Calculated properties

compound; system; theory; shortest Pd-Pd distance within the cluster [Å]; shortest distance to a surface Al atom [Å]; net Hirshfeld spin moment on the cluster [μB]; adhesion energy against the free cluster frozen in this shape (positive if bound) [eV]
5-atom palladium cluster on the (111) surface of aluminum; most stable 3D or vertical isomer; r2SCAN+rVV10; 2.68; 2.36; 0.0; 13.53